Calculations on an O monovacancy next to 2 Al substituted for 2 Hf near the interface of amorphous InGaZn4O7 capped with amorphous HfO2 (depth in a-HfO2 = 0.2 Å, relative to interface 1) with r²SCAN (remark: one site in one model; shallow levels aren't counted; includes a wider rearrangement of the stack) yield a stable charge across the gap of amorphous InGaZn4O7 of 0.00 e.